Immm Ti3B4(001) on F-43m CdSe(110), fit 2 was studied in r2SCAN+rVV10 with HSE06 band edges (remark: this method failed a lab check: a barrier's change between two metals on one substrate), where its ΦBn equals -0.333 eV and its ΦBp equals 1.72 eV.

I4/mcm diiron boride (001)/I4_1/a calcium molybdate (001) was studied in r2SCAN+rVV10 (remark: this method failed a lab check: work of separation), where its interface separation energy equals 1.23 J/m^2.

monolayer ZrSe3 on In(101) was studied in r2SCAN+rVV10 (remark: the sheet didn't stay whole), where its work of adhesion W_adh for rigid separation equals 1.02 J/m^2, its interface distance d equals 2.93 angstrom, its contact work function equals 3.94 eV and its vacuum level change (sheet-covered minus bare surface) equals 1.02 eV.

the Fm-3m iridium(110)/Cmc2_1 potassium triselenide (100) interface, fit 2 was studied in r2SCAN+rVV10 with HSE06 band edges (remark: this method failed a lab check: a barrier's change between two metals on one substrate), where its ΦBn equals 0.955 eV and its ΦBp equals 0.528 eV.

Within r2SCAN+rVV10 with HSE06 band edges, P6_3mc magnesium telluride (10-10) on C2/c niobium pentoxide (111) is found to have a valence band lineup (MgTe measured from Nb2O5) of 3.05 eV and a conduction band lineup (MgTe measured from Nb2O5) of 2.06 eV.

Within r2SCAN+rVV10, Pnma BaSi2O5(100) on Pnma GeSe(100) is found to have an interface separation energy of 0.380 J/m^2, a minimum interfacial distance of 3.10 angstrom and an interfacial dipole shift of -0.936 eV.

Within r2SCAN+rVV10 with HSE06 band edges, the P-3m1 platinum diselenide (0001)/R-3m SrNiF6(11-20) interface (remark: this method failed a lab check: a barrier's change between two metals on one substrate) is found to have a ΦBn of 0.537 eV and a ΦBp of 3.30 eV.

P-3m1 SrMg2As2(0001)/I4/mmm xenon difluoride (110) was studied in r2SCAN+rVV10, where its interface separation energy equals 1.37 J/m^2, its minimum interfacial distance equals 1.80 angstrom and its interfacial dipole shift equals -1.52 eV.

Within r2SCAN+rVV10 with HSE06 band edges, R-3m KNdS2(10-14) on P4mm barium titanate (110), fit 2 (remark: 4f levels left out) is found to have a valence band lineup (KNdS2 measured from BaTiO3) of 1.85 eV and a conduction band lineup (KNdS2 measured from BaTiO3) of 1.64 eV.

P4_2/mnm titanium dioxide (100)/Pm-3m barium stannate (100) was studied in r2SCAN+rVV10, where its interface separation energy equals 1.25 J/m^2, its minimum interfacial distance equals 1.93 angstrom and its interfacial dipole shift equals 1.64 eV.

Within r2SCAN+rVV10 with HSE06 band edges, P-3m1 zirconium disulfide (0001) on Fd-3m silicon(110), fit 4 is found to have a valence band lineup (ZrS2 measured from Si) of -0.240 eV and a conduction band lineup (ZrS2 measured from Si) of 0.315 eV.

Within r2SCAN+rVV10 with HSE06 band edges, a bilayer with cadmium iodide on top of PtSeS (remark: this method failed a lab check: barrier for holes) is found to have a valence band lineup (PtSeS measured from CdI2) of 0.0109 eV.

Within r2SCAN+rVV10, the alumina(01−12) (corundum type)–nickel(111) interface is found to have an interface spacing of 1.99 angstrom.

Within HSE06 + spin-orbit coupling, MgSe/ZnSe on ZnSe0.75Te0.25(001) is found to have a conduction band lineup (ZnSe measured from MgSe) of -0.443 eV, a valence band lineup (MgSe measured from ZnSe) of -0.907 eV, a computed band gap Eg of MgSe of 3.54 eV and a computed band gap Eg of ZnSe of 2.19 eV.

R-3m CsICl2(01-12) on F-43m ZnS(110) was studied in r2SCAN+rVV10, where its interface separation energy equals 0.385 J/m^2, its minimum interfacial distance equals 2.48 angstrom and its interfacial dipole shift equals -0.546 eV.

R-3m PtCoO2(11-20)/Cmc2_1 disilicon dinitride oxide (010), fit 2 was studied in r2SCAN+rVV10 (remark: this method failed a lab check: work of separation), where its interface separation energy equals 2.11 J/m^2.